compound & symmetry & system & theory & remark & E$_{surf}$ [J m⁻²] \\
\hline
L12 Ni3Ge & Pm-3m & (221) surface, no spin & DFT (PBEsol) & - & 2.21 \\
SrPd2Pt3 & P6/mmm & (20-21) surface & r2SCAN meta-GGA & - & 1.52 \\
Sb2 Sn4 Zr3 & C2 & (110) slab & r2SCAN meta-GGA & - & 1.04 \\
Ni4 Sc5 Si6 & Immm & (123) slab, treated as non-magnetic & r2SCAN meta-GGA & - & 1.73 \\
Be2 Cu1 Rh1 & P4/mmm & (100) slab & r2SCAN meta-GGA & - & 2.23 \\
Li1 O3 Ta1 & Pnma & (011) slab & r2SCAN meta-GGA & - & 0.75 \\
Ag1 Al1 S1 Se1 & Cc & (110) slab & r2SCAN meta-GGA & - & 0.44 \\
Ba3 O9 Ru2 & R-3m & (01-15) slab & r2SCAN meta-GGA & - & 0.53 \\
Ir1 O6 Y2 & P2$_1$/c & (11-3) slab & r2SCAN meta-GGA & - & 1.01 \\
As1 Ce1 Cu1 H1 & P4/nmm & (103) slab & r2SCAN meta-GGA & - & 1.10 \\
Mg15 Mo1 O48 Si16 & Cm & (100) slab & r2SCAN meta-GGA & may be polar & 1.00 \\
Zn2Sn2AsP3 & C2 & (11-1) surface & r2SCAN meta-GGA & - & 0.78 \\
Bi1 Cu8 In7 S8 Se8 & C2 & (021) slab & r2SCAN meta-GGA & - & 0.39 \\
ZrTaC2 & R-3m & (10-14) surface & r2SCAN meta-GGA & - & 1.66 \\
Ba1 Hf1 O6 Sn1 Sr1 & F-43m & (311) slab & r2SCAN meta-GGA & - & 1.60 \\
Hf3 In1 N2 & P6$_3$/mmc & (10-12) slab & DFT-LDA & - & 1.95 \\